First-principles data

[r²SCAN] tetragonal K3PdH5 [P4/mbm]: K root mean square displacement (1D RMSD) at 0 K = 0.070 angstrom, Pd root mean square displacement (1D RMSD) at 0 K = 0.048 angstrom, H root mean square displacement (1D RMSD) at 0 K = 0.167 angstrom
[r²SCAN] CaGaB3O7 [Cmme]: Ca root mean square displacement (1D RMSD) at 0 K = 0.052 angstrom, Ga root mean square displacement (1D RMSD) at 0 K = 0.035 angstrom, B root mean square displacement (1D RMSD) at 0 K = 0.049 angstrom, O root mean square displacement (1D RMSD) at 0 K = 0.049 angstrom